Calculated properties

Within DFT-PBEsol, the Na$_3$SmBr$_6$(11$\bar{2}$0) surface (space group #148) (7.4 Å film) is found to have a net spin moment of 0.50 μ_B/atom.
The point defect $\mathrm{In_{Al}}$ (next to 4 Sb) in GaAl$_2$PSb$_2$ (space group #156) (1 in 18) was studied in HSE12s, where its calculated gap between the highest occupied and lowest unoccupied levels equals 0.160 eV.
Vanadium replacing Ti (site 1 of 4) in Ti$_4$Pt$_4$Ge$_3$Si (space group #160) (1 in 12) was studied in r2SCANh (remark: doubtful), where its calculated maximum gap around the Fermi energy equals 0.866 eV.
Within hybrid DFT (HSE06), the (100) surface of BaAg2Bi2 (space group P4/nmm) (7.4 Å film) is found to have a density of states within about 0.2 eV of the Fermi energy of 0.388 states/eV per atom.
The point defect $\mathrm{Te_{Se}}^{×}$ (site 2 of 3) in Ge$_8$SSe$_3$Te$_4$ (space group #6) (32-atom cell) was studied in EV93, where its calculated maximum gap around the Fermi energy equals 0.465 eV and its calculated gap between the highest occupied and lowest unoccupied levels equals 0.465 eV.
Within r2SCAN+rVV10, Ge2SbAsF10 (space group P1) is found to have a D$_{calc}$ of 4.152 g/cm3, an average nearest-neighbor distance of 1.877 Å, a cell length b of 6.367 Å, a cell parameter along the c axis of 7.089 Å, an average distance d$_{avg}$ from Sb to the 5 nearest atoms of 2.178 Å and an average distance d$_{avg}$ from As to the 5 nearest atoms of 2.027 Å.
The point defect $\mathrm{V_{Ge}}^{×}$ (5-fold site) in Sr$_2$Pt$_4$AlGe$_3$ (space group #115) (30-atom cell, from the pure elements) was studied in PET-MAD-S 1.6 (machine-learned potential), where its defect formation enthalpy ΔH$_f$ equals 1.62 eV.
The point defect $\mathrm{Ga_{W}}$ in wolframite NiWO$_4$ (1 in 4) was studied in DFT (r2SCAN) (remark: not the ground state), where its substitution energy E$_{sub}$ equals 5.91 eV.
The point defect $\mathrm{Sb_{Nb}}$ in rock salt NbC (space group #225) (1 in 16) was studied in r2SCAN+SOC, where its density of states within about 0.4 eV of the Fermi energy equals 0.339 states/eV per atom.
The point defect $\mathrm{Au_{Ag}}$ (site 1 of 2) in PtAg$_3$ (space group #139) (1 in 24) was studied in DFT (LDA) (remark: doubtful: it includes the strain energy of another functional's geometry), where its substitution energy E$_{sub}$ equals -0.09 eV.
The (10-11) surface of Cu2SnP2 (space group P-3m1) (8.8 Å film) was studied in HISS, where its density of states within about 0.2 eV of the Fermi energy equals 0.298 states/eV per atom.
Within DFT-PBEsol, Cr$_2$Ga (space group #139) is found to have an atomic volume of 12.1 A^3/atom.
Within hybrid DFT (HSE06), CaSc$_2$Zn$_9$ (space group #12) is found to have a density of states within about 0.4 eV of the Fermi energy of 0.419 states/eV per atom.
Within hybrid DFT (HSE06), CaGe$_2$ (space group #164) is found to have a density of states within about 0.4 eV of the Fermi energy of 0.173 states/eV per atom.
Within HSE12s, a (010) surface slab of CaIr$_2$B$_2$ (about 9 Å thick, with Gd for the outermost Ca) is found to have a net spin moment of 0.71 μ_B/atom.
Within SG4, CdHgSSe (space group #156) is found to have a single-crystal elastic constant C33 of 85.46 GPa, a single-crystal elastic constant C44 of 12.18 GPa and a Poisson's ratio ν$_H$ in the Hill approximation of 0.380.